{"compound": "CsHF", "space_group": "C2/m", "method": "AFQMC", "cohesive energy [eV/atom]": 3.218}
{"compound": "Al₈Cu₃Ir", "space_group": "P422", "method": "DFT (LDA)", "formation energy [eV/atom]": -0.31}
{"compound": "As₃B₂Ga", "space_group": "P3m1", "method": "DFT-PBEsol", "lowest optical phonon at the zone centre (negative if imaginary) [cm⁻¹]": 71.62, "mean lattice thermal conductivity at 300 K [W/(m K)]": 55.84, "lattice thermal conductivity across the c axis at 300 K [W/(m K)]": 68.03, "mean lattice thermal conductivity at 300 K with a single isotope of each element [W/(m K)]": 57.26}
{"compound": "AlN₃ScY", "space_group": "P3m1", "method": "LAK", "bulk modulus [GPa]": 204}